| Compound | Space group | Case | Functional | Remark | Result |
|---|---|---|---|---|---|
| SnV2O6 | C2/m | - | r²SCAN+U and HSE06 | - | clamped-ion dielectric permittivity ε(∞) 5.69; ionic part of the relative permittivity 18.1; n 2.38; Δn 0.391; sub-bandgap reflectance 0.167; high-frequency polarizability α∞ 14.7 Å³ per formula unit |
| Zr3WN6 | Cmc21 | at 300 K | r²SCAN | - | frequency at 50% cumulative lattice thermal conductivity for 100 nm grains 75 1/cm; frequency at 90% cumulative lattice thermal conductivity for 100 nm grains 245 1/cm |
| anticotunnite Cs2S | - | holes in the valence band | r²SCAN with spin–orbit coupling | - | max. power factor/τ (T = 300 K) 13 ×10¹⁰ W/(m K² s); max. power factor/τ (T = 600 K) 19 ×10¹⁰ W/(m K² s); max. power factor/τ (T = 900 K) 19 ×10¹⁰ W/(m K² s) |
| NiSc2SnO6 | R3 | - | r²SCAN+U and HSE06 | signs depend on the cell's orientation | piezoelectric stress coefficient e11 0.12 C/m²; piezoelectric stress coefficient e14 0.12 C/m²; piezoelectric stress coefficient e15 0.25 C/m²; piezoelectric stress coefficient e22 0.17 C/m²; piezoelectric stress coefficient e31 -0.16 C/m²; piezoelectric stress coefficient e33 -0.38 C/m² |
| fct CoPt | - | - | PBEsol | - | ħω_p (majority spin) 5.4 eV; majority-spin density of states at the Fermi level 0.20 per eV per atom; λ (majority spin) 0.13; transport e-ph coupling strength of majority-spin electrons 0.12; spin-resolved plasma frequency (minority channel) 4.6 eV; minority-spin DOS at EF 0.73 per eV per atom |
| Ag2NiF4 | Pbam | - | r²SCAN+U | - | Ag-projected mean phonon frequency 87 1/cm; Ni-projected mean phonon frequency 234 1/cm; F-projected mean phonon frequency 270 1/cm |
| ScSiTe3 | P-31m | electron transport | HSE06 with spin–orbit coupling | - | S (600 K, doping 1e+18 cm⁻³) -628 μV K⁻¹; S (600 K, doping 1e+19 cm⁻³) -431 μV K⁻¹; S (600 K, doping 1e+20 cm⁻³) -239 μV K⁻¹; S (600 K, doping 1e+21 cm⁻³) -81 μV K⁻¹ |
| Ca3Mn2Si4O14 | C2/c | - | r²SCAN+U | - | rms displacement of Ca along the a axis at 298 K 0.113 Å; rms displacement u_rms of Ca along [010] at T = 298 K 0.093 Å; 298 K rms displacement ⟨u_c²⟩^(1/2) of calcium atoms 0.088 Å; rms displacement of Mn along the a axis at 298 K 0.068 Å; rms displacement u_rms of Mn along [010] at T = 298 K 0.075 Å; 298 K rms displacement ⟨u_c²⟩^(1/2) of manganese atoms 0.068 Å |